At the HSE06 level, WVSe4 in Cmmm shows a calculated E_gap of 0.00 eV.
According to PBE, β-Ge3N4 in P63/m has a calculated E_gap of 1.86 eV.
At the LAK level, cubic double perovskite MgSr2TeO6 in Fm-3m shows a calculated E_gap of 3.58 eV.
According to r2SCAN, Ta2NbC3 in I4/mmm (+4.5% shear deformation between [100] and [001]) has a calculated E_gap of 0.00 eV.
At the PBE+U level, MgTiO3 in R3c (constrained to the MgSiO3 lattice) shows a calculated E_gap of 4.23 eV. When unstrained MgTiO3 (geikielite, R-3) is measured, the band gap is 3.7 eV.
At the WC level, TiV2WN4 in Pmm2 (+1.6% (001) biaxial strain, out-of-plane dimension fixed) shows a calculated E_gap of 0.00 eV.
According to PBE+D3(BJ), VSnS4 in P-3m1 (+0.5% uniaxial strain along [1-100]) has a calculated E_gap of 0.00 eV.
According to PBE, Bi2O2Se in I4/mmm has a calculated E_gap of 0.53 eV.
At the HSE06@PBE level, beta-Si3N4 in P6_3/m (initial space group P63/m) shows a calculated E_gap of 5.78 eV. When Si3N4 (amorphous) is measured, the band gap is 5.0 eV (298 K).
At the GW (G₀W₀@LDA) level, Ga2AlAs3 in P3m1 shows a calculated E_gap of 1.40 eV.
According to LDA, tetragonal SrHfO3 (-2.25% isotropic strain within the (001) plane) has a calculated E_gap of 4.12 eV. When unstrained SrHfO3 (cubic perovskite, Pm-3m) is measured, the band gap is 6.1 eV.
According to PBE, GeSiC2 in R3m has a calculated E_gap of 1.44 eV.